Computed values

With hybrid DFT (HSE06), we obtain for monoclinic Hg3Mg2CaO6 (No. 12) (remark: doubtful) a mean electron mass of 0.50 m_e.

With DFT (LDA), we obtain for trigonal InSbSSe2 (No. 156) (-1% uniaxial strain along [11-20]) a mean electron mass of 0.17 m_e.

With rev-vdW-DF2, we obtain for monoclinic ZnN6 (No. 14) (remark: doubtful) a mean electron mass of 5.68 m_e.

With rSCAN, we obtain for orthorhombic AlGaBP3 (No. 44) a mean electron mass of 0.36 m_e.

Calculations on rhombohedral ordered Hf0.6Ti0.4O2 (No. 166) with DFT (r2SCAN) yield a mean electron mass of 1.75 m_e.

Calculations on rhombohedral BaP2HfO6 (No. 148) with DFT (PBEsol) yield a mean electron mass of 0.73 m_e.

With DFT (PBEsol), we obtain for CuC4N6 (P42/mnm) (on the lattice of MnC4N6) (remark: doubtful) a mean electron mass of 8.34 m_e.

With r2SCAN+D3(BJ), we obtain for rhombohedral PAt3 (No. 148) (remark: doubtful) a mean electron mass of 0.49 m_e.